Calculated properties

r²SCAN predicts that Re incorporated on the Mo sublattice in HfZrWMo3 in #160 (1/12 substitution) has an electronic density of states near the Fermi level (within about 0.4 eV) of 0.485 states/eV per atom.
GGA-PBEsol gives E-phase TiNiSi an electronic density of states near the Fermi level (within about 0.4 eV) of 0.527 states/eV per atom.
r2SCAN+SOC predicts that WMo in #67 has an electronic density of states near the Fermi level (within about 0.4 eV) of 0.479 states/eV per atom.
GGA-PBEsol predicts that Pt6TiSi2 in P3 has an electronic density of states near the Fermi level (within about 0.4 eV) of 0.253 states/eV per atom.
LDA predicts that Br incorporated on the S sublattice (4-fold site) in hexagonal copper monosulfide (16.7% Br substitution) (remark: doubtful) has an electronic density of states near the Fermi level (within about 0.4 eV) of 0.567 states/eV per atom.
GGA-PBEsol gives lithium cuprate (Li2CuO2) in #71 (remark: doubtful) an electronic density of states near the Fermi level (within about 0.4 eV) of 0.442 states/eV per atom.
GGA-PBEsol predicts that Cu substituting for Co (next to 2 Co, 2 Fe, 2 Mn and 6 Ni) in MnFeCo2Ni4 in Pmm2 (25% Cu) has an electronic density of states near the Fermi level (within about 0.4 eV) of 0.957 states/eV per atom, a spin polarization near the Fermi level of -15.95 %, a net spin magnetisation per cell of 20.3 Bohr magnetons and a highest spin moment of any atom of 3.000 Bohr magnetons.
LDA gives SnReS3Se in #156 an electronic density of states near the Fermi level (within about 0.4 eV) of 0.471 states/eV per atom.